DFT results

When a Zn atom (bonded to 4 O; 3.77 Å from the defect) at an O vacancy (charge 0; the missing O was bonded to 2 In and 2 Zn; nearest metals Zn at 1.7 Å, In at 1.8 Å, In at 2.0 Å, Zn at 2.4 Å and Zn at 3.1 Å) in amorphous In-Ga-Zn-O (In:Ga:Zn = 5:1:6) is calculated with r²SCAN (remark: such values missed their lab check; a learned potential made the glass), the ⁶⁷Zn NMR quadrupolar coupling parameter C_Q is 15.2 MHz and the asymmetry parameter η of the electric field gradient tensor is 0.48.
We ran LAK on r2SCAN geometries on a Zn atom (bonded to 4 O at 1.89 to 2.02 Å) in amorphous InGaZnO4 with a low mass density of 5.53 g cm⁻³ (defect-free, quenched sample 7) (remark: such values missed their lab check; a learned potential made the glass) and found that its ⁶⁷Zn NMR quadrupolar coupling parameter C_Q is 31.0 MHz.
When a Zn atom (bonded to 4 O; 2.84 Å from the defect) at interstitial H (charge -1; as a hydroxyl; nearest metals Zn at 2.4 Å, Zn at 2.5 Å, Zn at 2.8 Å, In at 2.9 Å and Ga at 2.9 Å) in amorphous In-Ga-Zn oxide (In:Ga:Zn = 1:3:2) is calculated with r²SCAN (remark: such values missed their lab check; a learned potential made the glass; metals trap two of the electrons, and in HSE06 such forms are almost never as stable as charge +1), the ⁶⁷Zn NMR quadrupolar coupling parameter C_Q is 13.1 MHz and the asymmetry parameter η of the electric field gradient tensor is 0.73.
We ran HSE06 on r2SCAN geometries on a Zn atom (bonded to 3 O; to 4 O without the defect; 1.48 Å from the defect) at an O vacancy (charge 0; the missing O was bonded to 4 Zn; nearest metals Zn at 1.5 Å, Zn at 1.8 Å, Zn at 1.9 Å, Zn at 3.2 Å and Zn at 3.3 Å) in amorphous In-Ga-Zn-O (In:Ga:Zn = 1:1:4) (remark: such values missed their lab check; a learned potential made the glass) and found that its ⁶⁷Zn NMR quadrupolar coupling parameter C_Q is 11.9 MHz.
When a Zn atom (bonded to 4 O; 3.90 Å from the defect) at an O vacancy (charge 0; the missing O was bonded to 3 In and 1 Ga; nearest metals Ga at 1.6 Å, In at 1.9 Å, In at 2.4 Å, In at 2.4 Å and Ga at 3.5 Å) in amorphous In-Ga-Zn-O (In:Ga:Zn = 2:1:2) is calculated with r²SCAN (remark: such values missed their lab check; a learned potential made the glass), the ⁶⁷Zn NMR quadrupolar coupling parameter C_Q is -27.6 MHz and the asymmetry parameter η of the electric field gradient tensor is 0.54.
We ran LAK on r2SCAN geometries on a Zn atom (bonded to 4 O; 2.98 Å from the defect) at interstitial H (charge -1; as a hydroxyl; nearest metals Zn at 2.0 Å, Zn at 2.2 Å, Zn at 2.6 Å, In at 2.6 Å and Zn at 2.7 Å) in amorphous In-Zn oxide (In:Zn = 1:3) (remark: such values missed their lab check; a learned potential made the glass; it may ionize in a larger cell; metals trap two of the electrons, and in HSE06 such forms are almost never as stable as charge +1) and found that its ⁶⁷Zn NMR quadrupolar coupling parameter C_Q is 33.6 MHz.
We ran LAK on r2SCAN geometries on a Zn atom (bonded to 4 O; 4.00 Å from the defect) (the lower in coupling of 2 such) at an O vacancy holding one H (charge -1; as H on metal; the missing O was bonded to 1 Ga and 3 Zn; nearest metals Zn at 1.4 Å, Zn at 1.9 Å, Zn at 2.0 Å, Ga at 2.3 Å and Zn at 3.3 Å) in amorphous gallium zinc oxide with an atomic Ga:Zn ratio of 1:5 (remark: such values missed their lab check; a learned potential made the glass; it may ionize in a larger cell; metals trap two of the electrons, and in HSE06 such forms are almost never as stable as charge +1) and found that its ⁶⁷Zn NMR quadrupolar coupling parameter C_Q is -24.8 MHz.
When a Zn atom (bonded to 4 O; 2.75 Å from the defect) at interstitial H (charge -1; as a hydroxyl; nearest metals Zn at 2.3 Å, Zn at 2.4 Å, In at 2.5 Å, Zn at 2.8 Å and Zn at 3.1 Å) in amorphous In-Ga-Zn oxide (In:Ga:Zn = 1:1:2) is calculated with LAK on r2SCAN geometries (remark: such values missed their lab check; a learned potential made the glass; metals trap two of the electrons, and in HSE06 such forms are almost never as stable as charge +1), the ⁶⁷Zn NMR quadrupolar coupling parameter C_Q is 16.5 MHz.
When a Zn atom (bonded to 4 O; to 5 O without the defect; 2.11 Å from the defect) at an O vacancy (charge 0; the missing O was bonded to 3 In and 1 Zn; nearest metals In at 1.8 Å, In at 2.0 Å, Zn at 2.1 Å, In at 2.6 Å and Ga at 3.3 Å) in amorphous In-Ga-Zn oxide (In:Ga:Zn = 2:1:1) is calculated with LAK on r2SCAN geometries (remark: such values missed their lab check; a learned potential made the glass), the ⁶⁷Zn NMR quadrupolar coupling parameter C_Q is 15.2 MHz.
We ran r²SCAN on a Zn atom (bonded to 4 O; 3.44 Å from the defect) at interstitial H (charge -1; as a hydroxyl; nearest metals Zn at 2.4 Å, Ga at 2.5 Å, Zn at 3.0 Å, In at 3.2 Å and Ga at 3.3 Å) in amorphous In-Ga-Zn-O (In:Ga:Zn = 4:2:3) (remark: such values missed their lab check; a learned potential made the glass; it may ionize in a larger cell; metals trap two of the electrons, and in HSE06 such forms are almost never as stable as charge +1; includes a lasting rearrangement of the glass) and found that its ⁶⁷Zn NMR quadrupolar coupling parameter C_Q is 26.9 MHz and its asymmetry parameter η of the electric field gradient tensor is 0.33.
When a Zn atom (bonded to 5 O; 3.94 Å from the defect) at an O vacancy (charge 0; the missing O was bonded to 2 Ga and 1 Zn; nearest metals Zn at 1.6 Å, Ga at 1.6 Å, Ga at 2.7 Å, Zn at 3.7 Å and Ga at 3.7 Å) in amorphous gallium zinc oxide with an atomic Ga:Zn ratio of 1:1 is calculated with HSE06 on r2SCAN geometries (remark: such values missed their lab check; a learned potential made the glass), the ⁶⁷Zn NMR quadrupolar coupling parameter C_Q is -27.8 MHz.